Computed values

r²SCAN run on tetragonal Ta4CoNi in I422 finished: reflectivity (450 nm) = 54 %, reflectivity (550 nm) = 57 %, reflectivity (633 nm) = 59 %, reflectivity (650 nm) = 60 %
r²SCAN run on Sr2ZnBiN in P4/mmm finished: reflectivity (450 nm) = 40 %, reflectivity (550 nm) = 34 %, reflectivity (633 nm) = 35 %, reflectivity (650 nm) = 36 %
r²SCAN run on Mg2Pt2Al in C2/c finished: reflectivity (450 nm) = 47 %, reflectivity (550 nm) = 58 %, reflectivity (633 nm) = 58 %, reflectivity (650 nm) = 58 %
r²SCAN run on hexagonal CaMg2Ga6 in P6/mmm finished: reflectivity (450 nm) = 76 %, reflectivity (550 nm) = 76 %, reflectivity (633 nm) = 73 %, reflectivity (650 nm) = 72 %
r²SCAN run on orthorhombic ordered Ba0.5Sr0.5CuSn2 in Amm2 finished: reflectivity (450 nm) = 44 %, reflectivity (550 nm) = 49 %, reflectivity (633 nm) = 49 %, reflectivity (650 nm) = 49 %
r²SCAN run on orthorhombic LaNiZn2 in Cmcm finished: reflectivity (450 nm) = 57 %, reflectivity (550 nm) = 57 %, reflectivity (633 nm) = 53 %, reflectivity (650 nm) = 53 %
r²SCAN run on orthorhombic CaPd5Si2 in Immm finished: reflectivity (450 nm) = 54 %, reflectivity (550 nm) = 57 %, reflectivity (633 nm) = 59 %, reflectivity (650 nm) = 60 %
r²SCAN run on YRu2P2 in I4/mmm finished: reflectivity (450 nm) = 40 %, reflectivity (550 nm) = 45 %, reflectivity (633 nm) = 47 %, reflectivity (650 nm) = 47 %
r²SCAN run on monoclinic La2CuGeN in P2_1/m finished: reflectivity (450 nm) = 36 %, reflectivity (550 nm) = 33 %, reflectivity (633 nm) = 35 %, reflectivity (650 nm) = 35 %
r²SCAN+rVV10 run on orthorhombic FrKSb3 in Fmmm finished: reflectivity (450 nm) = 29 %, reflectivity (550 nm) = 28 %, reflectivity (633 nm) = 24 %, reflectivity (650 nm) = 23 %
r²SCAN run on orthorhombic ZrIr6Al5 in Cmmm finished: reflectivity (450 nm) = 43 %, reflectivity (550 nm) = 45 %, reflectivity (633 nm) = 51 %, reflectivity (650 nm) = 51 %
r²SCAN run on orthorhombic Ca3Au4In4 in Immm finished: reflectivity (450 nm) = 55 %, reflectivity (550 nm) = 54 %, reflectivity (633 nm) = 56 %, reflectivity (650 nm) = 57 %
r²SCAN run on tetragonal ScMnCoSi2 in I-4m2 finished: reflectivity (450 nm) = 45 %, reflectivity (550 nm) = 47 %, reflectivity (633 nm) = 51 %, reflectivity (650 nm) = 51 %
r²SCAN run on hexagonal NdPdSn in P-62m finished: reflectivity (450 nm) = 47 %, reflectivity (550 nm) = 48 %, reflectivity (633 nm) = 50 %, reflectivity (650 nm) = 52 %
r²SCAN run on rhombohedral Sc8NSe4S3 in R-3m finished: reflectivity (450 nm) = 22 %, reflectivity (550 nm) = 32 %, reflectivity (633 nm) = 49 %, reflectivity (650 nm) = 51 %
r²SCAN run on TiMnGe in P-62m finished: reflectivity (450 nm) = 48 %, reflectivity (550 nm) = 48 %, reflectivity (633 nm) = 58 %, reflectivity (650 nm) = 57 %
r²SCAN run on Ta2VMn3 in P4/mmm finished: reflectivity (450 nm) = 61 %, reflectivity (550 nm) = 61 %, reflectivity (633 nm) = 63 %, reflectivity (650 nm) = 63 %
r²SCAN run on rhombohedral LiCa2Pd3 in R-3m finished: reflectivity (450 nm) = 49 %, reflectivity (550 nm) = 50 %, reflectivity (633 nm) = 49 %, reflectivity (650 nm) = 49 %
r²SCAN run on triclinic Nb2V4W5 in P-1 finished: reflectivity (450 nm) = 55 %, reflectivity (550 nm) = 57 %, reflectivity (633 nm) = 59 %, reflectivity (650 nm) = 59 %
r²SCAN run on orthorhombic SrMgInAl2 in Imm2 finished: reflectivity (450 nm) = 60 %, reflectivity (550 nm) = 58 %, reflectivity (633 nm) = 60 %, reflectivity (650 nm) = 59 %
r²SCAN run on antiperovskite Fe3SnN in Pm-3m finished: reflectivity (450 nm) = 57 %, reflectivity (550 nm) = 53 %, reflectivity (633 nm) = 51 %, reflectivity (650 nm) = 54 %
r²SCAN run on Fe4Ir2AlSi in P-4m2 finished: reflectivity (450 nm) = 48 %, reflectivity (550 nm) = 61 %, reflectivity (633 nm) = 62 %, reflectivity (650 nm) = 61 %
r²SCAN run on trigonal Rh2Ir2Cu in P-3m1 finished: reflectivity (450 nm) = 67 %, reflectivity (550 nm) = 72 %, reflectivity (633 nm) = 75 %, reflectivity (650 nm) = 76 %
r²SCAN run on orthorhombic ordered YGe0.5Si0.5 in Amm2 finished: reflectivity (450 nm) = 46 %, reflectivity (550 nm) = 40 %, reflectivity (633 nm) = 41 %, reflectivity (650 nm) = 41 %
r²SCAN run on monoclinic Pd8SnGe2 in C2/m finished: reflectivity (450 nm) = 51 %, reflectivity (550 nm) = 55 %, reflectivity (633 nm) = 58 %, reflectivity (650 nm) = 59 %
r²SCAN run on tetragonal Li2B24C in P-4n2 finished: reflectivity (450 nm) = 16 %, reflectivity (550 nm) = 17 %, reflectivity (633 nm) = 23 %, reflectivity (650 nm) = 24 %
r²SCAN run on orthorhombic Mo3IrB3 in Cmcm finished: reflectivity (450 nm) = 55 %, reflectivity (550 nm) = 61 %, reflectivity (633 nm) = 64 %, reflectivity (650 nm) = 65 %
r²SCAN run on orthorhombic Y4Pt3Ga in Pmm2 finished: reflectivity (450 nm) = 46 %, reflectivity (550 nm) = 45 %, reflectivity (633 nm) = 52 %, reflectivity (650 nm) = 55 %
r²SCAN run on cubic Ni10GeB3 in Fm-3m finished: reflectivity (450 nm) = 45 %, reflectivity (550 nm) = 55 %, reflectivity (633 nm) = 57 %, reflectivity (650 nm) = 57 %
r²SCAN run on orthorhombic Zr2Cu5Al in Pbam finished: reflectivity (450 nm) = 49 %, reflectivity (550 nm) = 54 %, reflectivity (633 nm) = 59 %, reflectivity (650 nm) = 59 %
r²SCAN run on HoNi4Au in F-43m finished: reflectivity (450 nm) = 58 %, reflectivity (550 nm) = 65 %, reflectivity (633 nm) = 66 %, reflectivity (650 nm) = 66 %
r²SCAN run on orthorhombic HfIrGa in Pnma finished: reflectivity (450 nm) = 50 %, reflectivity (550 nm) = 45 %, reflectivity (633 nm) = 49 %, reflectivity (650 nm) = 50 %